Calculations on orthorhombic PbMn2O4 (Ama2, no. 40) with r2SCAN yield a density of 7.25 g/cm³, an energy above competing phases of 59 meV/atom and a cohesive energy of 4.74 eV/atom.
Calculations on trigonal CaLaAu2Ge2 (P-3m1, no. 164) with r2SCAN, Reuss's bound at 300 K yield a Reuss bulk modulus at 300 K by r2SCAN of 62 GPa.